First-principles data

non-crystalline HfO2 with 6.7 surface OH groups per square nanometer, H2O adsorbed on a full inhibitor layer of butanoic acid (bound by nPrCOOH + OH* → C4H7O2* + H2O; 5.0 per nm²), 1.19 nm² supercell, gas pressure 10 Pa; transition-state theory on HSE06-D3(BJ)//r2SCAN+rVV10 (remark: r2SCAN+rVV10 missed its lab check on layers' densities and losses; one patch of a glass that a learned potential made); base-10 logarithm of the equilibrium fractional coverage of the intact adsorbate at 250 °C, without reactions: -5.6